Calculated properties

Calculations on the reaction N2H4* → 2 NH2* on Ru(10-15) precovered with 1.2 dmpd per nm² (1.69 nm² cell, dmpd: 2,4-dimethylpentadienyl) with harmonic transition-state theory on RPBE//rev-vdW-DF2 (remark: any barrier to entering the layer is left out) yield a log10 of the reactive uptake coefficient at 300 °C, excluding site blocking by the layer of -0.2.

With harmonic transition-state theory on optB88-vdW//rev-vdW-DF2, we obtain for *Ir(CH2CHCH2)3 → *Ir(CH2CHCH2)2(CH2CHCH) + *H on Ir(111) predosed with oxygen to 5.0 atoms nm⁻² (1.61 nm² cell) (remark: the same calculation in rev-vdW-DF2 missed its lab check on clean surfaces' barriers; the barrier may be far too high, as the top wasn't joined to the reactant; the barrier may be too low, as DFT didn't follow the whole path; any barrier to entering the layer is left out; no saddle, as the path falls straight to the products; may be too fast, as any rise to the separated fragments isn't counted) a log10 of the reactive uptake coefficient at 300 °C, excluding site blocking by the layer of 0.0.